First-principles data

Formula & Space group & Functional & B0 [GPa] & experiment \\
\hline
Ga2 Mg1 P4 Si1 & I-42m & r2SCAN & 83 & - \\
Al1 Fe1 & Imma & r2SCAN & 138 & Al1 Fe1 (B2, Pm-3m): bulk modulus = 150 GPa \\
MnP-type PdSi & - & r2SCAN & 163 & - \\
Mg3 Mo6 O16 Sn1 & R-3m & r2SCAN & 134 & - \\
LiFeVO4 & P4322 & r2SCAN+U & 153 & - \\
HfMo6S14I4Br2Cl6 & C2 & r2SCAN+D4 & 22 & - \\
B2 Cd1 Ir5 Mg1 Ni1 & Cmmm & r2SCAN & 239 & - \\
Co1 La1 Si1 & P4/nmm & r2SCAN & 49 & - \\